Calculated properties

r2SCAN+rVV10 gives Ac4N2Te2S in C2/m a VB1–VB2 splitting of 0.39 eV.
r2SCAN gives NaAuO (sodium gold oxide) in I4/mmm a VB1–VB2 splitting of 0.17 eV.